DFT results

## amorphous In-Ga-Zn-O (In:Ga:Zn = 3:2:1), O atom (bonded to 2 In and 1 Ga at 1.84 to 2.10 Å), melt-quench model no. 4, without defects
LAK on r2SCAN geometries results
remark: such values missed their lab check; a learned potential made the glass; the sign means little, as η is near 1
quadrupole coupling C_Q of ¹⁷O: 4.28 MHz

## amorphous In-Ga-Zn-O (In:Ga:Zn = 1:2:1), O atom (bonded to 1 In and 2 Ga; 3.71 Å from the defect) at an O vacancy holding one H (charge -1; as H on metal; the missing O was bonded to 1 In, 1 Ga and 1 Zn; nearest metals In at 1.6 Å, Zn at 1.9 Å, Ga at 2.1 Å, Ga at 3.1 Å and Ga at 3.3 Å)
LAK on r2SCAN geometries results
remark: such values missed their lab check; a learned potential made the glass; it may ionize in a larger cell; metals trap two of the electrons, and in HSE06 such forms are almost never as stable as charge +1; includes a lasting rearrangement of the glass
quadrupole coupling C_Q of ¹⁷O: -2.89 MHz

## amorphous InGaZnO4, O atom (bonded to 3 Ga; 2.99 Å from the defect) at an O vacancy with one H 4.2 Å away (charge -1; as H on metal; the missing O was bonded to 2 In, 1 Ga and 1 Zn; the metals nearest to the vacant site are In at 1.6 Å, In at 2.0 Å, Zn at 2.2 Å, Ga at 3.3 Å and Ga at 3.4 Å)
DFT (r2SCAN) results
remark: such values missed their lab check; a learned potential made the glass; metals trap two of the electrons, and in HSE06 such forms are almost never as stable as charge +1
quadrupole coupling C_Q of ¹⁷O: 5.78 MHz
field-gradient asymmetry η: 0.33

## non-crystalline Ga-Zn oxide of metal composition Ga:Zn = 1:2, O atom (bonded to 2 Ga and 2 Zn at 1.83 to 2.43 Å), melt-quench model no. 6, without defects
LAK on r2SCAN geometries results
remark: such values missed their lab check; a learned potential made the glass
quadrupole coupling C_Q of ¹⁷O: 4.81 MHz

## amorphous In-Ga oxide (In:Ga = 1:2), O atom (bonded to 2 In and 1 Ga at 1.83 to 2.26 Å), defect-free, quenched sample 5
r2SCAN with semicore states results
remark: such values missed their lab check; a learned potential made the glass
quadrupole coupling C_Q of ¹⁷O: 5.38 MHz

## non-crystalline In-Ga oxide of metal composition In:Ga = 1:5, O atom (bonded to 1 In and 2 Ga; 2.67 Å from the defect) at an O vacancy (charge 0; the missing O was bonded to 3 Ga; nearest metals Ga at 1.9 Å, Ga at 2.2 Å, Ga at 2.4 Å, Ga at 2.6 Å and Ga at 3.9 Å)
LAK on r2SCAN geometries results
remark: such values missed their lab check; a learned potential made the glass
quadrupole coupling C_Q of ¹⁷O: 1.67 MHz

## amorphous Ga-Zn oxide (Ga:Zn = 1:1), O atom (bonded to 2 Ga and 1 Zn at 1.83 to 1.96 Å), defect-free, quenched sample 3
r2SCAN with semicore states results
remark: such values missed their lab check; a learned potential made the glass
quadrupole coupling C_Q of ¹⁷O: 5.39 MHz

## amorphous In-Zn oxide (In:Zn = 1:3), O atom (bonded to 2 In and 2 Zn at 1.95 to 2.27 Å), defect-free, quenched sample 6
r2SCAN with semicore states results
remark: such values missed their lab check; a learned potential made the glass
quadrupole coupling C_Q of ¹⁷O: 2.59 MHz